compound & symmetry & functional & average interband ε₂ between 800 and 2500 nm \\
\hline
LaCoRuP$_2$ & I$\bar{4}$m2, #119 & DFT-r2SCAN & 27 \\
ScAu$_7$Zn$_5$ & Imm2, #44 & DFT-r2SCAN & 62 \\
Ti4Ir5Al & P4/mmm & DFT-r2SCAN & 28 \\
Ba$_2$YPd$_3$Sb$_4$ & P$\bar{4}$m2, #115 & r²SCAN+rVV10 & 15 \\
Zr$_3$Tc & Immm, #71 & DFT-r2SCAN & 35 \\
Co$_2$Zr$_3$B$_2$N$_3$ & I4/mmm, #139 & DFT-r2SCAN & 14 \\
Mg$_2$ZrPt$_9$ & P4/mmm, #123 & DFT-r2SCAN & 31 \\
rocksalt TbSe & - & DFT-r2SCAN & 1.9 \\
La3Al4Sn2 & P-62m & DFT-r2SCAN & 41 \\
MoFeP2 & P63/mmc & DFT-r2SCAN & 26 \\
Hf$_6$Sn$_2$As & P$\bar{6}$2m, #189 & DFT-r2SCAN & 34 \\
Ca$_2$MgPtAl$_3$Ge$_2$ & Amm2, #38 & DFT-r2SCAN & 13 \\
YCoIn$_4$Ga & P4/mmm, #123 & DFT-r2SCAN & 33 \\
Zr$_2$IrP & P2$_1$/m, #11 & DFT-r2SCAN & 29 \\
YRhIrGa$_2$ & I$\bar{4}$m2, #119 & DFT-r2SCAN & 22 \\
Y5In2O2 & Imma & DFT-r2SCAN & 21 \\